DFT results

zinc-blende AlP (F-43m) was studied in GFN1-xTB (tight binding), where its mean atomic volume equals 21.5 A^3/atom.
Within RPBE, beta-lithium aluminide (at 10 GPa) is found to have a mean atomic volume of 14.1 A^3/atom.